- glassy SnSiO<sub>x</sub> (Sn:Si = 71:29): r²SCAN+rVV10 (remark: a learned potential made the glass) density 5.213 g/cc, elastic modulus 95.753 GPa, avg. CN of cations 5.187, average distance between bonded atoms 1.960 Å, energy of formation -2.036 eV per atom
- glassy CH (atomic ratio C:H = 53:47, density 1.738 g/cm³): r²SCAN+rVV10 (remark: a learned potential made the glass) elastic modulus 96.772 GPa, average coordination number 3.448, average distance between bonded atoms 1.479 Å, energy of formation 0.091 eV per atom, pressure (p) 7.067 GPa
- amorphous SrTiO3, Ge on Ti's site: HSE06 (remark: this method failed its lab check; a learned potential made the glass) CTL standard deviation across sites, (0/-2), relative to E<sub>VBM</sub> 0.15 eV
- glassy Hf<sub>0.71</sub>Al<sub>0.16</sub>Ta<sub>0.08</sub>Zr<sub>0.05</sub>O<sub>1.96</sub>: r²SCAN+rVV10 (remark: a learned potential made the glass; this method failed its lab check; its conductivities tend to be low) vibrational thermal conductivity at 100 K in the Allen–Feldman model 0.394 W m-1 K-1, vibrational thermal conductivity at 150 K in the Allen–Feldman model 0.552 W m-1 K-1, vibrational thermal conductivity at 200 K in the Allen–Feldman model 0.677 W m-1 K-1, vibrational thermal conductivity at 250 K in the Allen–Feldman model 0.771 W m-1 K-1, vibrational thermal conductivity at 400 K in the Allen–Feldman model 0.927 W m-1 K-1, vibrational thermal conductivity at 500 K in the Allen–Feldman model 0.976 W m-1 K-1
- glassy Zn<sub>0.3</sub>Ga<sub>0.29</sub>In<sub>0.22</sub>Zr<sub>0.19</sub>O<sub>1.45</sub>: r²SCAN+rVV10 (remark: a learned potential made the glass) mean Z*_Ga 2.97 e, mean Z*_In 3.27 e, mean Z*_O -2.20 e, mean Z*_Zn 2.14 e, mean Z*_Zr 4.98 e
- glassy Se<sub>0.63</sub>As<sub>0.15</sub>Ge<sub>0.12</sub>Te<sub>0.1</sub>: r²SCAN+rVV10 (remark: a learned potential made the glass; this method failed its lab check; its conductivities tend to be low) vibrational thermal conductivity at 100 K in the Allen–Feldman model 0.123 W m-1 K-1, vibrational thermal conductivity at 150 K in the Allen–Feldman model 0.129 W m-1 K-1, vibrational thermal conductivity at 200 K in the Allen–Feldman model 0.132 W m-1 K-1, vibrational thermal conductivity at 250 K in the Allen–Feldman model 0.133 W m-1 K-1, vibrational thermal conductivity at 400 K in the Allen–Feldman model 0.135 W m-1 K-1, vibrational thermal conductivity at 500 K in the Allen–Feldman model 0.135 W m-1 K-1
- amorphous Zn68W20Ge12 oxide: r²SCAN+rVV10 (remark: a learned potential made the glass; this method failed its lab check; its conductivities tend to be low) Allen-Feldman thermal conductivity at room temperature 0.623 W m-1 K-1, heat diffusivity at room temperature 0.252 mm²/s
- glassy Mg<sub>0.28</sub>In<sub>0.26</sub>Sn<sub>0.23</sub>Zn<sub>0.23</sub>O<sub>1.36</sub>: r2SCAN (remark: a learned potential made the glass) static k value 14.482
- glassy hafnium zirconium aluminum oxynitride (Hf<sub>0.48</sub>Zr<sub>0.31</sub>Al<sub>0.21</sub>O<sub>1.703</sub>N<sub>0.128</sub>): r²SCAN+rVV10 (remark: a learned potential made the glass) density 7.24 g/cc
- glassy Al0.43Si0.21Hf0.18Ta0.18O1.875: r²SCAN with HSE06's shift (remark: a learned potential made the glass) calculated E<sub>Tauc</sub> 5.157 eV, index of refraction at 633 nm 1.814
- glassy aluminum silicon boron oxynitride (Al<sub>0.63</sub>Si<sub>0.32</sub>B<sub>0.05</sub>O<sub>0.955</sub>N<sub>0.47</sub>): r²SCAN with HSE06's shift (remark: a learned potential made the glass) calculated E<sub>Tauc</sub> 5.093 eV, index of refraction at 633 nm 1.781
- glassy Si<sub>0.52</sub>Y<sub>0.37</sub>Al<sub>0.11</sub>O<sub>1.76</sub>: r²SCAN+rVV10 (remark: a learned potential made the glass) amorphous limit of thermal conductivity (Cahill–Pohl) at room temperature 1.0 W m-1 K-1, Cahill-Pohl minimum thermal conductivity at high temperature 1.2 W m-1 K-1, longitudinal wave velocity 5.70 km s⁻¹, transverse sound velocity v<sub>t</sub> 3.00 km s⁻¹